DFT results

| Formula | Space group | System | Method | Remark | Result |
|---|---|---|---|---|---|
| tungsten silicide (WSi2) | I4/mmm | C11b, uniaxial tension along [001] superimposed on a constant 8 GPa hydrostatic pressure, remaining stresses relaxed, stress and strain zeroed at the hydrostatic state | DFT (r2SCAN) | past the first instability in r2SCAN | deformation enthalpy at 10% elongation 180.2 meV atom⁻¹; deformation enthalpy at 12.5% elongation 259.7 meV atom⁻¹; deformation enthalpy at 15% elongation 344.4 meV atom⁻¹; deformation enthalpy at 17.5% elongation 431.6 meV atom⁻¹; deformation enthalpy at 20% elongation 518.8 meV atom⁻¹; deformation enthalpy at 22.5% elongation 603.7 meV atom⁻¹ |
| gaseous CoH(CO)3⁺ | - | cation of: tricarbonylhydridocobalt | ωB97M-V//ωB97X-D3(BJ) | - | ground-state 2S + 1 value 2 |
| a free-standing (100) film of 2 cation layers cut from θ (C2/m) Al2O3 | - | indexed on a 11.8 × 2.9 × 5.6 Å cell, bare | PBEsol on r²SCAN+rVV10 geometries | not checked against measurements | surface energy per unit area (mean of both faces) 0.68 J/m^2; energy relative to the bulk α (corundum, R-3c) phase 442.1 meV per cation; energy of the crystal that it was cut from relative to the bulk α (corundum, R-3c) phase 94.7 meV per cation; magnitude of the vacuum-level offset between the two faces 0.01 eV |
| polar Pca2₁ phase of ZrO2 with 12.5 cat.% Te | - | cell and ions relaxed to zero stress, single Zr28Te4O64 SQS cell, single-domain state, 1 along the long axis, 3 along P measured from the fluorite phase | r²SCAN+rVV10 | not checked against measurements | d33 piezoelectric coefficient -0.8 pm/V; d31 piezoelectric coefficient -3.5 pm/V; d32 piezoelectric coefficient -1.8 pm/V; d15 piezoelectric coefficient -5.5 pm/V; d24 piezoelectric coefficient 8.8 pm/V; thin-film piezoelectric coefficient d33,f along c, substrate-clamped -2.55 pm/V |
| Cl adsorbed on clean Ir(111), coverage 3.9 nm⁻² | - | reaction Cl(g) → Cl(surface), 0.76 nm² supercell | rev-vdW-DF2//r²SCAN+rVV10 | r2SCAN+rVV10 missed its lab check | average reaction energy from zero to this coverage -3.12 eV |
| thermal ALD of Mo on Mo(321) from Mo(CH2CHCH2)Cp(CO)2, then H2O | - | doses: 10 Pa for 2 s then 100 Pa for 10 s, with 5 s purges | a mean-field microkinetic model on r²SCAN+rVV10//rev-vdW-DF2 (worse than guessing on published processes) | this model missed its lab check; every site acts as a step edge in the model; the precursor already loosens a ligand as it lands; the model has no sink for the precursor's carbon, so any that stays limits growth; no sign that the precursor is stable; saturation is unsure, as dense layers rebuild the surface | atomic layer deposition window, upper temperature (scanned 50–400 °C) 400 °C |
| HfO2/SiO2 on Si(001) (model 2) | - | Si atom (bonded to 4 O at 1.59 to 1.64 Å; 2.0 Å into the amorphous SiO2 from the SiO2/HfO2 interface nearest the channel's upper face) in a stack | HSE06 ΔSCF | atoms' shifts narrowly missed their lab check; one small model of the interface; the frozen core made Si's shifts 12% too large in test molecules; includes this model's interface dipole | core-level shift (CLS) of Si 2p from its mean binding energy at interior sites of the silicon layer 4.32 eV |
| gas-phase dissociative ionization e⁻ + 4-NCC6H4NH2 → C7H4N⁺ (SMILES N#Cc1cc[c]cc1) + NH2 + 2 e⁻ | - | parent molecule: 4-aminobenzonitrile | CCSD(T)//ωB97X-D3(BJ) | - | thermodynamic threshold (T = 0 K) 13.37 eV |
| a shorted capacitor of wurtzite GaN (0001) between Zr-ended ZrN(111) electrodes | - | 8 cation planes thick, rock-salt ZrN strained to fit the film, abrupt single-domain model, planes counted from the interface that the polarization points away from | r²SCAN+rVV10 | not checked against measurements | Fermi-level density of states of cation layer 7 0.0091 per eV per cation; Fermi-level density of states of cation layer 8 0.024 per eV per cation |
| V_O near the a-Al2O3/a-InGa3Zn2O8 interface | - | 2.8 Å from interface 2 in a-InGa3Zn2O8, coordinated by 3 Ga and 1 Zn, E_F at the a-InGa3Zn2O8 VBM, chemical potential referenced to O2 molecules | DFT (r2SCAN) | one site in one model; a lower structure may be missing; not checked against measurements | formation energy (q = +2) -0.19 eV |
| tantalum aluminum carbide (Ta2AlC) | P6_3/mmc | vacancy-mediated migration of copper, substituting for Al, as a complex with a vacant Al site | DFT (r2SCAN) | this method missed its lab check | activation energy for diffusion with a frozen-in vacancy concentration 0.82 eV |
| amorphous SiO2 with 4.1×10¹⁴ OH/cm² | - | Hf(NO3)4 adsorbed, surface cell area 1.45 nm² | rev-vdW-DF2//r²SCAN+rVV10 | not checked against measurements; one patch of a glass that a learned potential made; the slab has a lower form | adsorption energy of the intact molecule, negative when bound -1.32 eV |
| a single Ru adatom on Co(0001) with Sn in a quarter of its top layer | - | - | RPBE | the added element's arrangement is assumed | shortest interatomic distance to Co at the top of the lowest hopping barrier 2.23 Å; Δz from the clean surface's topmost atom, at the saddle point of the hop with the lowest activation energy 1.08 Å; net atomic charge from Bader analysis at the saddle of the easiest hop -0.21 e; unsigned Hirshfeld spin moment of the adatom in the transition state for the easiest hop 1.54 μ_B |
| the reaction Al(N(CH3)2)2(Cp)* → Al(N(CH3)2)(Cp)* + N(CH3)2* on Al-terminated RuAl(100) | - | - | rev-vdW-DF2 | - | Al–N distance in the transition state, breaking bond 3.14 Å; ν_imag of the transition state (magnitude, slab frozen) 121 cm⁻¹; transition-state net Bader charge of the adsorbate -1.85 e; ZPE correction to the forward barrier -0.05 eV |
| gas-phase dissociative electron attachment e⁻ + GeCl3(NEtMe) → GeCl2(NEtMe)⁻ + Cl | - | - | B2GP-PLYP-D3(BJ)//ωB97X-D3(BJ) | not checked against measurements | thermodynamic threshold (T = 0 K) 0.79 eV |
| titanium silicide (TiSi2) | Fddd | C54 structure, axes b < a < c, in biaxial tension in (001), equal strains in the plane, free along its normal | DFT (r2SCAN) | - | true stress averaged over the two in-plane directions at ε_biax = 0.8% 2.66 GPa; true stress averaged over the two in-plane directions at ε_biax = 2% 6.17 GPa; true stress averaged over the two in-plane directions at ε_biax = 4% 10.8 GPa; true stress averaged over the two in-plane directions at ε_biax = 6% 14.2 GPa; true stress averaged over the two in-plane directions at ε_biax = 8% 16.5 GPa; true stress averaged over the two in-plane directions at ε_biax = 10% 18.3 GPa |